At the r2SCAN+rVV10 on rescaled PBEsol geometries level, B-steps, running along a close-packed direction with triangular microfacets, on the (111) surface of CoSi<sub>2</sub> (cobalt disilicide) (fluorite phase, stoichiometric monolayer step from vicinal (553), unreconstructed 14.1 Å terraces topped by an intact Si-Co-Si triple layer, PBEsol-preferred edge termination at the middle of the chemical potential range, its most undercoordinated atom Co with 6 neighbors) (remark: rough, as it depends on the slab's thickness; such dipoles came out smaller than the few measured ones) shows an electric dipole moment of one repeat length of step (positive for work function change ΔΦ < 0) of 0.183 D.
At the HSE06 on r2SCAN geometries level, an O atom (bonded to 2 Ga and 1 Zn; 3.38 Å from the defect) at an O vacancy (charge +2; the missing O was bonded to 1 Ga and 3 Zn; nearest metals Zn at 2.3 Å, Zn at 2.4 Å, Ga at 2.7 Å, Zn at 2.7 Å and Zn at 3.2 Å) in amorphous oxide of Ga and Zn in the atomic ratio 1:5 (remark: such values missed their lab check; a learned potential made the glass) shows a ¹⁷O quadrupole coupling C_Q (eQV_zz/h) of 5.73 MHz.
At the r2SCAN + T-matrix and Boltzmann transport level, the point defect P<sub>N</sub> in wurtzite gallium nitride (neutral defects at 1e20 cm⁻³) (remark: this method missed its lab check) shows a phonon thermal conductivity normal to the c-axis at 300 K of 163 W m-1 K-1 and a κ<sub>L</sub> ∥ c at 300 K of 166 W m-1 K-1.
At the r2SCAN+rVV10 level, the band of the antisymmetric Si-Cl stretch of Cl bonded to Si (one mode per cell) at the reacting site after the step SiH2Cl2(g) → SiHCl2* + H* (at the two atoms of one dimer (bare Si and bare Ge)) on clean (2 × 1) Si(001) surface (2.4 nm² supercell) (remark: the product may have lower forms) shows an average length of the stretching bonds of 2.049 Å and a longitudinal Cartesian force constant between the bonded atoms of 14.9 eV/Å².
At the HSE06 on r2SCAN geometries level, InGaZnO<sub>4</sub> (space group R3m) doped with 3.1×10²¹ cm⁻³ Sb on 25% of the Ga sites (periodically doped crystal, Ga and Zn segregated by layer, neutral dopants, cell held at the pristine r2SCAN size and shape, no spin-orbit interaction) (remark: not checked against measurements) shows a calculated mean energy of the Sb s level in the gap (above the valence band edge) of 2.14 eV, a calculated bottom of the Sb s level in the gap (above the valence band edge) of 1.96 eV, a calculated top of the Sb s level in the gap (above the valence band edge) of 2.35 eV, a filling of the Sb s level in the gap of 100 % and a share on Sb of the Sb s level in the gap of 34 %.
According to binary-encounter-Bethe (BEB) theory on Hartree-Fock orbitals with an ωB97M-V threshold, gaseous pyrazole (remark: not checked against measurements) has an electron energy at the ionization cross section maximum of 80 eV.
At the r2SCAN+rVV10 on rescaled r2SCAN geometries level, O bound to a monovacancy in V (vanadium) (Im-3m, #229) (remark: not checked against measurements; run without spin, though r2SCAN would give the crystal moments) shows a log₁₀ c<sub>v</sub> for 50% O trapping at 100 °C (c<sub>v</sub> in vacancies per host atom) of -5.5, a log₁₀ c<sub>v</sub> for 50% O trapping at 400 °C (c<sub>v</sub> in vacancies per host atom) of -3.2 and a log₁₀ c<sub>v</sub> for 50% O trapping at 800 °C (c<sub>v</sub> in vacancies per host atom) of -2.1.
According to r2SCAN on HSE06 geometries, the point defect Ti<sub>Si</sub> in β-silicon nitride (P6<sub>3</sub>/m, #176) (charge -1, spin 1/2, about Cs symmetry, nucleus: N with 2 Si at 1.67 to 1.68 Å and 1 Ti at 1.93 Å, 1.93 Å from the atom with the most spin, mean of 2 alike) has a quadrupolar coupling constant C<sub>Q</sub> for nitrogen-14 of 1.19 MHz and a Voronoi atomic spin population ρ of 0.017 electrons.